Simulation summary

At the r2SCAN level, the (100) MgCdSeS surface in No. 33 shows a surface energy per unit area of 0.45 J/m2.

At the r²SCAN+rVV10 level, the (100) surface of BaSrGdNbO6 in P21 shows a surface energy per unit area of 1.26 J/m2.

At the r2SCAN level, the (102) surface of ScMnGe in Pnma shows a surface energy per unit area of 1.61 J/m2.

At the r2SCAN level, the (011) Cu₃(AsO₄)₂ surface in No. 2 shows a surface energy per unit area of 0.69 J/m2.

According to r2SCAN, the (110) Ba₂₄Sr₁₁ScO₃₆ surface in No. 25 has a surface energy per unit area of 0.40 J/m2.

According to r²SCAN+rVV10, the (110) surface of HgInAlSe4 in I-4 (remark: may be polar) has a surface energy per unit area of 0.63 J/m2.

At the r²SCAN+rVV10 level, the (100) ZrV₂C surface in No. 65 shows a surface energy per unit area of 2.33 J/m2.

According to r²SCAN+U, the (210) Mg₂FeF₆ surface in No. 136 has a surface energy per unit area of 0.85 J/m2.

At the PBEsol level, the (113) Cr₃Ni₁₂Zn surface in No. 123 shows a surface energy per unit area of 2.55 J/m2.

At the r2SCAN level, the (112̄0) Nd₃BiO₆ surface in No. 148 shows a surface energy per unit area of 0.89 J/m2.

According to r2SCAN, the (013) ZrVW surface in No. 74 has a surface energy per unit area of 2.61 J/m2.

At the r²SCAN+rVV10 level, the (100) surface of CuAu-ordered InAlAs2 in P-4m2 shows a surface energy per unit area of 0.83 J/m2.